Calculated properties

At the DFT (r2SCAN) level, the YPaO₄ (101̄4) surface in R3̄m, no. 166 shows a H₂O adsorption energy (r2SCAN) of -0.78 eV. According to DFT (r2SCAN), the IrCu (0001) surface in P6₃/mmc, no. 194 (slab: large) has a H₂O adsorption energy (r2SCAN) of -0.78 eV, a NH₃ adsorption energy (r2SCAN) of -1.43 eV and a H₂O adsorption energy minus NH₃ adsorption energy with the r2SCAN meta-GGA functional of 0.65 eV. According to DFT (r2SCAN), the Ti₁₂Pt₂Au₄C₉ (001) surface in C2/m, no. 12 has a H₂O adsorption energy (r2SCAN) of -0.26 eV. At the DFT (r2SCAN) level, the (111) surface of Ni13Pt8Si2B6 in Fm-3m (slab: large) shows a H₂O adsorption energy (r2SCAN) of -0.49 eV, a NH₃ adsorption energy (r2SCAN) of -0.95 eV and a H₂O adsorption energy minus NH₃ adsorption energy with the r2SCAN meta-GGA functional of 0.45 eV. According to DFT (r2SCAN), the (001) surface of NiPt in P4/mmm (slab: large) has a H₂O adsorption energy (r2SCAN) of -0.41 eV. At the DFT (r2SCAN) level, the Co₅Pd₁₀B (001) surface in I4, no. 79 (slab: large) shows a H₂O adsorption energy (r2SCAN) of -0.33 eV, a NH₃ adsorption energy (r2SCAN) of -0.57 eV and a H₂O adsorption energy minus NH₃ adsorption energy with the r2SCAN meta-GGA functional of 0.24 eV. According to DFT (r2SCAN), the Ni₂₆Pt₄Au₂GaGe₃₀B (011) surface in Pm, no. 6 (slab: large) has a H₂O adsorption energy (r2SCAN) of -0.67 eV, a NH₃ adsorption energy (r2SCAN) of -1.10 eV and a H₂O adsorption energy minus NH₃ adsorption energy with the r2SCAN meta-GGA functional of 0.43 eV. According to DFT (r2SCAN), the (0001) surface of CoIr2 in P-3m1 (slab: large) has a H₂O adsorption energy (r2SCAN) of -0.46 eV.